Simulation summary

| Compound | Symmetry | Case | Functional | Calculated band gap [eV] |
|---|---|---|---|---|
| orthorhombic BaSr₃O₄ | Cmmm, #65 | - | SCAN+rVV10 | 3.09 |
| SrCuSn3 | I4mm | - | HSE06 | 0.00 |
| cubic Mg₃HgS₄ | P4̄3m, #215 | at 2 gigapascals | evGW@r²SCAN | 3.97 |
| monoclinic Au₂Pd₂In | C2/m, #12 | - | r²SCAN+SOC | 0.00 |
| orthorhombic Na₂AuBi | Cmcm, #63 | - | HSE06 | 0.68 |
| SrLaO4 | Cm | - | SOGGA | 0.00 |
| tetragonal Rb₂SF₄Br₂ | I4/mmm, #139 | - | r2SCAN | 1.49 |
| GeSSe | P3m1 | on the lattice of HfSSe | HSE06+D3(BJ) | 0.72 |